compound; symmetry; case; theory; result
Hf3SnO8; P-1; temperature: 300; DFT-r2SCAN; "largest principal value of the r2SCAN BTE lattice thermal conductivity tensor at 300 K 6.87 W/m·K; κL (avg., isotopically pure, 300 K, r2SCAN-BTE) 5.94 W/m·K; r2SCAN BTE 4ph share of heat-carrying phonon scattering at T = 300 K 4.0 %; phonon mean free path at which the normalized cumulative κL reaches 0.5 (BTE with r2SCAN, T = 300 K) 39.9 nm; aa component of the lattice thermal conductivity tensor at 300 K (BTE with r2SCAN force constants) 5.77 W/m·K; component of the lattice thermal conductivity tensor along b at 300 K (DFT-r2SCAN, BTE) 6.77 W/m·K"
AgMg2AlTe4; I-4; temperature: 300; DFT-r2SCAN; "largest principal value of the r2SCAN BTE lattice thermal conductivity tensor at 300 K 3.07 W/m·K; κL (avg., isotopically pure, 300 K, r2SCAN-BTE) 2.98 W/m·K; r2SCAN BTE 4ph share of heat-carrying phonon scattering at T = 300 K 23.9 %; phonon mean free path at which the normalized cumulative κL reaches 0.5 (BTE with r2SCAN, T = 300 K) 109.2 nm; aa component of the lattice thermal conductivity tensor at 300 K (BTE with r2SCAN force constants) 3.07 W/m·K; component of the lattice thermal conductivity tensor along b at 300 K (DFT-r2SCAN, BTE) 3.07 W/m·K"
ordered Hg0.25Cd0.75Se; P-43m; -; r2SCAN+rVV10; largest principal value of the r2SCAN BTE lattice thermal conductivity tensor at 300 K 1.14 W/m·K
Sc4Zr3O12; R3; temperature: 300; DFT-r2SCAN; "largest principal value of the r2SCAN BTE lattice thermal conductivity tensor at 300 K 4.22 W/m·K; κL (avg., isotopically pure, 300 K, r2SCAN-BTE) 3.72 W/m·K; r2SCAN BTE 4ph share of heat-carrying phonon scattering at T = 300 K 12.9 %; phonon mean free path at which the normalized cumulative κL reaches 0.5 (BTE with r2SCAN, T = 300 K) 41.4 nm; aa component of the lattice thermal conductivity tensor at 300 K (BTE with r2SCAN force constants) 3.46 W/m·K; component of the lattice thermal conductivity tensor along b at 300 K (DFT-r2SCAN, BTE) 3.46 W/m·K"
Li2GeO3; C2/c; temperature: 300; DFT-r2SCAN; "largest principal value of the r2SCAN BTE lattice thermal conductivity tensor at 300 K 7.69 W/m·K; κL (avg., isotopically pure, 300 K, r2SCAN-BTE) 6.48 W/m·K; r2SCAN BTE 4ph share of heat-carrying phonon scattering at T = 300 K 15.6 %; phonon mean free path at which the normalized cumulative κL reaches 0.5 (BTE with r2SCAN, T = 300 K) 22.9 nm; aa component of the lattice thermal conductivity tensor at 300 K (BTE with r2SCAN force constants) 7.01 W/m·K; component of the lattice thermal conductivity tensor along b at 300 K (DFT-r2SCAN, BTE) 7.69 W/m·K"
Zn4Se3S; R3m; -; DFT-r2SCAN; largest principal value of the r2SCAN BTE lattice thermal conductivity tensor at 300 K 15.99 W/m·K
Ca3PbSe4; Pm-3m; -; r2SCAN+rVV10; largest principal value of the r2SCAN BTE lattice thermal conductivity tensor at 300 K 7.34 W/m·K
spinel CdRh2O4; -; -; DFT-r2SCAN; largest principal value of the r2SCAN BTE lattice thermal conductivity tensor at 300 K 25.14 W/m·K
Mg3ZnS4; P-43m; -; DFT-r2SCAN; "largest principal value of the r2SCAN BTE lattice thermal conductivity tensor at 300 K 17.72 W/m·K; lattice thermal conductivity enhancement on isotopic purification at 300 K (r2SCAN) 5.3 %"
CaTi(BO3)2; R-3; -; DFT-r2SCAN; largest principal value of the r2SCAN BTE lattice thermal conductivity tensor at 300 K 10.31 W/m·K
Y3ScO6; R-3; -; r2SCAN+rVV10; largest principal value of the r2SCAN BTE lattice thermal conductivity tensor at 300 K 13.96 W/m·K
HfSiO4; I41/amd; -; DFT-r2SCAN; largest principal value of the r2SCAN BTE lattice thermal conductivity tensor at 300 K 22.25 W/m·K
CdZn2Se3; Cc; -; r2SCAN+rVV10; largest principal value of the r2SCAN BTE lattice thermal conductivity tensor at 300 K 6.24 W/m·K
double perovskite Sr2ScNbO6; P21/c; -; DFT-r2SCAN; largest principal value of the r2SCAN BTE lattice thermal conductivity tensor at 300 K 3.31 W/m·K
ordered Hg0.125Cd0.875Te; F-43m; -; r2SCAN+rVV10; largest principal value of the r2SCAN BTE lattice thermal conductivity tensor at 300 K 1.79 W/m·K
CaGeO3 perovskite; Pnma; -; DFT-r2SCAN; largest principal value of the r2SCAN BTE lattice thermal conductivity tensor at 300 K 9.25 W/m·K
MgHgTe2; I-42d; temperature: 300; r2SCAN+rVV10; "largest principal value of the r2SCAN BTE lattice thermal conductivity tensor at 300 K 0.73 W/m·K; κL (avg., isotopically pure, 300 K, r2SCAN-BTE) 0.69 W/m·K; r2SCAN BTE 4ph share of heat-carrying phonon scattering at T = 300 K 32.5 %; phonon mean free path at which the normalized cumulative κL reaches 0.5 (BTE with r2SCAN, T = 300 K) 24.8 nm; aa component of the lattice thermal conductivity tensor at 300 K (BTE with r2SCAN force constants) 0.66 W/m·K; component of the lattice thermal conductivity tensor along b at 300 K (DFT-r2SCAN, BTE) 0.66 W/m·K"
Hg2BeTe3; Cc; temperature: 300; r2SCAN+rVV10; "largest principal value of the r2SCAN BTE lattice thermal conductivity tensor at 300 K 0.73 W/m·K; κL (avg., isotopically pure, 300 K, r2SCAN-BTE) 0.64 W/m·K; r2SCAN BTE 4ph share of heat-carrying phonon scattering at T = 300 K 33.0 %; phonon mean free path at which the normalized cumulative κL reaches 0.5 (BTE with r2SCAN, T = 300 K) 40.9 nm; aa component of the lattice thermal conductivity tensor at 300 K (BTE with r2SCAN force constants) 0.67 W/m·K; component of the lattice thermal conductivity tensor along b at 300 K (DFT-r2SCAN, BTE) 0.58 W/m·K"
LiAsO3; C2/c; -; DFT-r2SCAN; largest principal value of the r2SCAN BTE lattice thermal conductivity tensor at 300 K 2.99 W/m·K
TiGeO4; Cmmm; -; DFT-r2SCAN; largest principal value of the r2SCAN BTE lattice thermal conductivity tensor at 300 K 27.61 W/m·K
Mg2ZnTe3; Cc; -; DFT-r2SCAN; largest principal value of the r2SCAN BTE lattice thermal conductivity tensor at 300 K 11.41 W/m·K
MgO; Fm-3m; -; DFT-r2SCAN; "largest principal value of the r2SCAN BTE lattice thermal conductivity tensor at 300 K 58.16 W/m·K; lattice thermal conductivity enhancement on isotopic purification at 300 K (r2SCAN) 14.12 %"
CaZnO2; Pnma; -; DFT-r2SCAN; largest principal value of the r2SCAN BTE lattice thermal conductivity tensor at 300 K 5.31 W/m·K
Rb2PtC2; P-3m1; -; DFT-r2SCAN; largest principal value of the r2SCAN BTE lattice thermal conductivity tensor at 300 K 16.56 W/m·K
Ga2GeSe; I-42d; -; DFT-r2SCAN; largest principal value of the r2SCAN BTE lattice thermal conductivity tensor at 300 K 9.96 W/m·K
HgThV2O8; I-4m2; -; DFT-r2SCAN; "largest principal value of the r2SCAN BTE lattice thermal conductivity tensor at 300 K 1.76 W/m·K; lattice thermal conductivity enhancement on isotopic purification at 300 K (r2SCAN) 0.1 %"
Ga3VO7; R3m; -; DFT-r2SCAN; largest principal value of the r2SCAN BTE lattice thermal conductivity tensor at 300 K 4.34 W/m·K
YInS3; Pnma; temperature: 300; DFT-r2SCAN; "largest principal value of the r2SCAN BTE lattice thermal conductivity tensor at 300 K 2.66 W/m·K; κL (avg., isotopically pure, 300 K, r2SCAN-BTE) 1.64 W/m·K; r2SCAN BTE 4ph share of heat-carrying phonon scattering at T = 300 K 9.8 %; phonon mean free path at which the normalized cumulative κL reaches 0.5 (BTE with r2SCAN, T = 300 K) 11.3 nm; aa component of the lattice thermal conductivity tensor at 300 K (BTE with r2SCAN force constants) 1.09 W/m·K; component of the lattice thermal conductivity tensor along b at 300 K (DFT-r2SCAN, BTE) 2.66 W/m·K"
orthorhombic Bi2SiO5; Cmc21; -; DFT-r2SCAN; largest principal value of the r2SCAN BTE lattice thermal conductivity tensor at 300 K 3.15 W/m·K
AgCd2AlTe4; I-42m; -; DFT-r2SCAN; largest principal value of the r2SCAN BTE lattice thermal conductivity tensor at 300 K 2.33 W/m·K
Li2SiO3; Cmc21; -; DFT-r2SCAN; largest principal value of the r2SCAN BTE lattice thermal conductivity tensor at 300 K 16.25 W/m·K
tetragonal AgGaS2; -; -; DFT-r2SCAN; largest principal value of the r2SCAN BTE lattice thermal conductivity tensor at 300 K 1.08 W/m·K